Compound & System & Functional & Remark & Log10 of the binding constant at 25 °C & Standard Gibbs energy of reaction at 25 °C [kJ/mol] \\
\hline
displacement of one H$_2$O from [Mg(H$_2$O)$_6$]²⁺(aq) by C$_4$H$_4$O$_6$²⁻(aq) to form [Mg(C$_4$H$_4$O$_6$)(H$_2$O)$_5$](aq) & ligand, in any protonation state: L-tartrate & ωB97M-V/SMD//B3LYP-D4 with 12 explicit outer waters & this method missed its lab check; the method's mean absolute error on like measurements is 1.8 log units & 5.3 & -30.0 \\